We ran HSE06 on r2SCAN geometries on an O atom (bonded to 1 Ga and 3 Zn; 3.80 Å from the defect) at interstitial H (charge -1; as a hydroxyl; nearest metals Zn at 2.2 Å, Zn at 2.4 Å, In at 2.8 Å, Ga at 2.9 Å and Zn at 3.1 Å) in amorphous InGaZnO4 (remark: such values missed their lab check; a learned potential made the glass; metals trap two of the electrons, and in HSE06 such forms are almost never as stable as charge +1; includes a lasting rearrangement of the glass) and found that its ¹⁷O quadrupolar coupling constant C_Q is -2.89 MHz.
We ran RPBE//rev-vdW-DF2 on the elementary step BH2OC(CH3)(CHC(CH3)(O))(ads) → acac(ads) + BH2(ads) on the Ru(0001) surface (acac: acetylacetonate) (remark: not checked against measurements) and found that its surface reaction energy ΔE, each adsorbate in its own cell is 0.40 eV.
We ran HSE06 on interstitial O near the interface of amorphous Al2O3 on amorphous InGa3Zn2O8 (1.6 Å into the amorphous InGa3Zn2O8 from interface 2, bonded to 1 O at charge +2, bonded to 2 Ga + 1 Zn at charge -2) (remark: one site in one model; shallow levels aren't counted; includes a wider rearrangement of the stack) and found that its equilibrium charge state for E_F = E_VBM of a-InGa3Zn2O8 is 2 e and its equilibrium charge state at E_F = E_C in a-InGa3Zn2O8 is -2 e.
When O_i defect in amorphous Ga-Zn oxide, cation ratio Ga:Zn = 2:1 (at a site where it rests at charge 0 as a peroxide ion, with O bonded to Ga at 1.92 Å, Zn at 1.96 Å, and O bonded to Ga at 1.87 Å, Fermi level at the conduction band minimum, against ½O2) is calculated with HSE06 (remark: a learned potential made the glass; not checked against measurements, and a related check on crystals missed; one site in one model), the charged-state formation energy (q = 0) is 1.28 eV and the charged-state formation energy (q = -2) is -2.41 eV.
We ran r2SCAN+rVV10//rev-vdW-DF2 on Co(CO) adsorbed on the Si-terminated CoSi2(111) surface (remark: the same calculation in rev-vdW-DF2 missed its lab check) and found that its formation energy taking Co(s), CH4(g), H2O(g) and H2(g) as the reference states is 0.84 eV.
We ran HSE06-D3(BJ)//r2SCAN+rVV10 on the reaction ZrCp(NMe2)3 → ZrC11H23N3* (in which the surface's N-Si bond parts; ZrCp(NMe2)3 = (cyclopentadienyl)tris(dimethylamido)zirconium) on a-Si3N4 slab terminated by NH2 (4.3 nm⁻²) and NH (4.3 nm⁻²) (1.16 nm² supercell) (remark: r2SCAN+rVV10 missed its lab check on barriers; its edge-sharing tetrahedra may be unusually reactive; one patch of a glass that a learned potential made; the slab has a lower form) and found that its ΔE‡ (from the adsorbed state) is 1.66 eV and its E_TS relative to the separated reactants is 0.43 eV.
We ran ωB97M(2)//PBE0-D3(BJ) on the gas-phase reaction SiCl2(OH)2 → SiCl2(OH) + OH (remark: not checked against measurements) and found that its bond dissociation enthalpy, ΔH_298 is 555.0 kJ/mol.
We ran HSE06 on H_i–O_i in monoclinic hafnium(IV) oxide in P2_1/c, No. 14 (most favourable atomic arrangement for each defect charge) (remark: the pair may not be bound; not checked against measurements) and found that its ΔV_rel (q = +2, E_F = E_V) is 8.7 Å^3 and its relaxation volume ΔV_rel of the +2 charge state, Fermi energy at the conduction band edge is 8.9 Å^3.
When gaseous AuMe(CNMe) (name: methyl(methyl isocyanide)gold) is calculated with ωB97M-V//ωB97X-D3(BJ), the C 2p contribution to the hole orbital after ionisation without geometry relaxation is 47 %, the Au 6s contribution to the hole orbital after ionisation without geometry relaxation is 32 %, the Au 5d contribution to the hole orbital after ionisation without geometry relaxation is 14 % and the RMS radius of the orbital vacated by vertical ionization is 1.6 Å.
We ran rev-vdW-DF2 on germanium atom replacing selenium in a free-standing 2H-WSe2 monolayer (remark: a lower bound, as the guest's own compounds aren't counted; not checked against measurements) and found that its formation energy at q = 0 under tungsten-rich conditions with diamond-cubic germanium as the Ge source is 2.30 eV and its formation energy at q = 0 under selenium-rich conditions with diamond-cubic germanium as the Ge source is 3.04 eV.
When the gas-phase reaction Al(CH3CH(CH2)CH3)2(MeCp) → Al(CH3CH(CH2)CH3)2 + MeCp is calculated with r2SCAN-D4//PBE0-D3(BJ) (remark: not checked against measurements), the ΔH_rxn at 298 K is 313.5 kJ/mol.
When a freestanding anatase-phase (I41/amd) TiO2 nanosheet with (001) faces and 6 cation layers (2×2 cell, with 1 × (3 O replaced by 2 N) on each face per 57 Å² cell) is calculated with r2SCAN+rVV10 (remark: the same calculation in HSE06 missed its lab check; the k-mesh can miss a band edge), the IP (bulk VBM, average of both sides) is 7.28 eV.
We ran LAK on the Hf-Cd compound HfCd in P4/nmm, No. 129 (r2SCAN lattice parameters and atomic positions) and found that its ballistic conductance per unit area across the (001) plane is 0.349 ×10¹⁵ S/m², its ballistic conductance per unit area across the (100) plane is 0.429 ×10¹⁵ S/m², its ballistic conductance per unit area across the (110) plane is 0.468 ×10¹⁵ S/m², its ballistic conductance per unit area across the (101) plane is 0.431 ×10¹⁵ S/m² and its ballistic conductance per unit area across the (111) plane is 0.472 ×10¹⁵ S/m².
We ran HSE06-D3(BJ)//r2SCAN+rVV10 on (dimethylamino)dimethyl(octyl)silane adsorbed on methylated amorphous SiO2 (a model of SiOCH), with 2.8 Si-CH3 and 1.4 OH per nm² (2.90 nm² cell) (remark: not checked against measurements; one patch of a glass that a learned potential made; the slab may have a lower form) and found that its molecular E_ads, negative for exothermic adsorption is -1.21 eV.
When the reaction C6H11O* + H* → C6H12O at a full inhibitor layer of 3-hexyne (bound by hexyne + H* → C6H11*; 3.0 per nm²) on hydroxylated monoclinic ZrO2(-111) facet bearing 4.5 bridging OH groups per square nanometer (1.33 nm² supercell) is calculated with transition-state theory on optB88-vdW//r2SCAN+rVV10 (remark: r2SCAN+rVV10 missed its lab check on layers' densities and losses), the Arrhenius activation energy of the forward reaction at 250 °C is 1.04 eV, the 250 °C rate constant in the forward direction, as log10(k/s⁻¹) is 3.4, the log10 of the rate constant of the reverse reaction in s⁻¹ at 250 °C is 12.3, the −k_B d ln k_des/d(1/T) of the gaseous product at 250 °C is 1.25 eV and the log10(k_des/s⁻¹) of the gaseous product at 250 °C is 6.4.
We ran HSE06 on r2SCAN+rVV10 geometries on an antiparallel WS2-on-MoS2 heterobilayer with AbA CbC stacking (sites lettered from the bottom, anions in capitals, strained to a common lattice, in an applied vertical field D/ε0, positive upward, atoms held fixed, steps are vacuum above minus below, without the applied field's own drop) (remark: not checked against measurements) and found that its Δφ (D/ε_0 = -2 V/nm) is -1996.4 mV, its Δφ (D/ε_0 = 0 V/nm) is 21.7 mV and its Δφ (D/ε_0 = 2 V/nm) is 2040.5 mV.